With r²SCAN+U, we obtain for Pb$_4$Fe$_5$O$_{11}$ (I$\bar{4}$) a calculated density of 6.93 g/cm3 and a signed distance to the hull of all other phases (positive above) of 145 meV/atom.

With DFT-r2SCAN, we obtain for chalcopyrite AuInSe$_2$ a mean atomic volume of 28 Å3/atom.

With r²SCAN+rVV10, we obtain for Ca$_6$PtI$_{10}$ (P$\bar{1}$) a calculated electronic band gap of 2.5 eV.

With r²SCAN+rVV10, we obtain for CH$_4$O$_3$Se (P$\bar{1}$) a calculated electronic band gap of 5.2 eV.

With r²SCAN+U, we obtain for NiSbO$_4$ (P2/c) (remark: the magnetic order is undecided) a largest atom-resolved magnetic moment of 1.07 μB, a magnetization of 0.00 T and an E(lowest non-FM order) − E(FM) of 0.0 meV per magnetic atom.

With DFT-r2SCAN, we obtain for Cu2(OH)3Cl (C2/m) a formation energy from the elements of -0.9 eV atom⁻¹. As measured, Cu4Cl2(OH)6 (atacamite, Pnma) has a formation enthalpy of -396.2 kcal/mol.

Calculations on MnNbO4 (C2/m) with DFT-r2SCAN yield a mean atomic volume of 13 Å3/atom.

Calculations on Cs$_2$HgSiO$_4$ (I$\bar{4}$) with r²SCAN+rVV10 yield a net magnetic moment μ of 0.0 Bohr magnetons per atom.

Calculations on osmium(IV) oxide (P2$_1$) with DFT-PBEsol yield a net magnetic moment μ of 0.0 Bohr magnetons per atom.

Calculations on ordered Cs$_{0.75}$Li$_{0.25}$Sn (Cmc2$_1$) with DFT-r2SCAN yield a mean atomic volume of 46 Å3/atom.

Calculations on Sc$_2$Au$_2$Pb (P4/mbm) with DFT-r2SCAN yield a calculated density of 10.93 g/cm3, a signed distance to the hull of all other phases (positive above) of 11 meV/atom, a cohesive energy of 4.27 eV atom⁻¹ and a total DOS at the Fermi energy of 0.40 per eV per atom.

With r²SCAN+U, we obtain for vanadium(III) oxyfluoride (P2$_1$/c) a calculated minimum direct band gap of 0.76 eV.